Simulation summary

[HSE06] Ca4GeSeS4 in P2_1/m, monoclinic: computed VBM–CBM gap = 1.07 eV
[r2SCAN] TbNi2Sb2 in P4/nmm: mean atomic volume = 19.2 Å^3/atom
[r2SCAN+U] Y5W4Mo2O26 in P1, triclinic: ρ = 5.49 g cm⁻³, signed distance to the hull of all other phases (positive above) = 64 meV per atom
[RPBE] ZrIr2SnSb2(001) surface in P-4m2, tetragonal: H adsorption energy (RPBE) = -0.30 eV